Computed values

In7GaSe6S2 [P3m1], neutral Ga-on-In antisite (site 7 of 7), 48-atom cell, from the pure elements by HSE06+D3(BJ) (remark: doubtful: it includes the strain energy of another functional's geometry) → defect formation energy -0.05 eV
Ir2ZnAl [#123], neutral iridium vacancy defect (Vac_Ir), 32 atoms per supercell, pure elements as reference by PET-MAD-S 1.6 (machine-learned potential) → defect formation energy 1.44 eV
Ba4Ag2Ga [R-3m], neutral Ag vacancy, 28-atom cell, from the pure elements by HSE06 (remark: doubtful: it includes the strain energy of another functional's geometry) → defect formation energy 0.64 eV
Ba2SrZn [#123], neutral strontium-on-barium antisite (Sr_Ba), 32 atoms per supercell, pure elements as reference by r²SCAN → defect formation energy 0.05 eV
YSc2InN [#123], neutral yttrium-on-scandium antisite (Y_Sc), 30 atoms per supercell, pure elements as reference by HSE06 (remark: doubtful: it includes the strain energy of another functional's geometry) → defect formation energy 0.22 eV
Ti2Fe2IrRhAl2 [#115], neutral iridium vacancy defect (Vac_Ir), 32 atoms per supercell, pure elements as reference by PBEsol → defect formation energy 3.59 eV
ordered HfS0.5Se1.5, neutral hafnium vacancy defect (Vac_Hf) (site 3 of 3) in a sheet, 36 atoms per supercell, pure elements as reference by r²SCAN → defect formation energy 8.20 eV
MgY3Ag4 [#123], neutral yttrium vacancy defect (Vac_Y) (site 1 of 3), 32 atoms per supercell, pure elements as reference by HSE06 (remark: doubtful: it includes the strain energy of another functional's geometry) → defect formation energy 1.81 eV
Ta2Nb2VN5 [#187], neutral interstitial nitrogen (N_i), 40 atoms per supercell, pure elements as reference by r²SCAN → defect formation energy 4.13 eV
ZnGa3Al12 [#123], neutral aluminum-on-gallium antisite (Al_Ga) (site 1 of 2), 32 atoms per supercell, pure elements as reference by HSE06 (remark: doubtful: it includes the strain energy of another functional's geometry) → defect formation energy -0.15 eV
Mg2Pd5Au5 [#12], neutral gold vacancy defect (Vac_Au) (next to 3 Au, 2 Mg and 7 Pd), 36 atoms per supercell, pure elements as reference by r²SCAN → defect formation energy 1.40 eV
IrNiCu2Al4 [Cmm2], neutral Ir-on-Cu antisite, 32-atom cell, from the pure elements by AM05 (remark: doubtful: it includes the strain energy of another functional's geometry) → defect formation energy -1.29 eV